Computed values

LAK on r2SCAN geometries run on amorphous In-Ga mixed oxide with a molar In-to-Ga ratio of 1:2, O vacancy holding one H (charge 0; as H on metal; the missing O was bonded to 1 In and 2 Ga; nearest metals Ga at 1.6 Å, Ga at 1.7 Å, In at 2.9 Å, Ga at 3.1 Å and Ga at 3.2 Å) (remark: not checked against measurements; a learned potential made the glass; this form is never the stable one in HSE06) finished: standard deviation σ of the entire In, Ga and H hyperfine pattern in ESR = 137.4 mT, standard deviation of the complete electron paramagnetic resonance line shape from hyperfine coupling to all indium, gallium and hydrogen nuclei but the single largest contributor = 66.4 mT, normalized participation ratio of the spin density (~180-atom cell) = 0.041